Calculated properties

compound  system  method  remark  most-stable-site segregation energy, bulk NiAl same-site reference, negative when bound [eV]
symmetric Σ9 (221)[1-10] tilt boundary with Co-for-Ni substitution in NiAl (CsCl prototype)  1.35 solute atoms per nm²  r²SCAN  not checked against measurements; a lower structure may exist; the solute's site lies off the boundary plane  0.18